interstitial Ga in amorphous Ta3N5, Fermi level at mid-gap by HSE06 on r²SCAN geometries (remark: not checked against measurements; a learned potential made the glass) => ground-state charge state 3 e
InSb:O (F-43m, N_O = 4.5×10²⁰ cm⁻³, 3.12% of Sb sites), periodic array of neutral dopants, at the undoped r2SCAN+rVV10 lattice, no spin-orbit coupling by HSE06 on r²SCAN geometries (remark: not checked against measurements; its carriers are neither clearly free nor bound) => conduction-band velocity normalised to the undoped value, after correction for supercell folding, at the energy to which one electron per dopant would fill the band 0.84, spectral weight retained by the unfolded CB at the energy that one electron per dopant would fill it to 69 %, O contribution to the conduction band at the energy reached by filling it with one electron per dopant 1.0 %, CB weight on replaced host atom (undoped, at E_F for n = N_dopant) 1.5 %